1. ZB GaAs, Cu$_\text{Ga}$-O$_\text{As}$ complex, charge -1, atom: Cu with 3 As at 2.30 Å, part of the defect: r2SCAN ΔSCF (remark: such values missed their lab check, which had only other elements; one k-point can split like atoms by about 0.3 eV) Cu 2p binding energy minus that of copper substituting for gallium in charge state -2 0.40 eV, Cu 2p BE shift due to initial-state effects, relative to the Cu-on-Ga defect at q = -2 0.08 eV, final-state screening term in ΔE$_{B}$(Cu 2p) relative to Cu_Ga(q = -2) 0.32 eV